{"formula": "bare InP(110) surface", "case": "Mo atom (bonded to 2 O and 2 Cl, and to P of the surface) of intact adsorbed MoO2Cl2, coverage 0.68 per nm²", "xc": "PBEsol ΔSCF on r²SCAN+rVV10 geometries", "remark": "not checked against measurements; less sure, as electrons probably drifted into a level that the hole pulls down; less sure for a transition metal in a compound", "Mo 3d5/2 binding energy shift with respect to Mo bound to 2 O and 2 Cl atoms in gaseous MoO2Cl2 [eV]": -3.27}
{"formula": "adsorbate-free Co (0001) facet", "case": "Mo atom (in C5MoO5; bonded to 5 C, and to 3 Co of the surface) of the adsorbed product of the step Mo(CO)6 → Mo(CO)5* + CO*, coverage 1.19 per nm²", "xc": "PBEsol ΔSCF on r²SCAN+rVV10 geometries", "remark": "not checked against measurements; the product may have lower forms; less sure for a transition metal in a compound", "Mo 3d5/2 core-level shift vs. Mo bonded to 6 C in gaseous molybdenum hexacarbonyl (adsorbate-free surface work function added) [eV]": -2.07}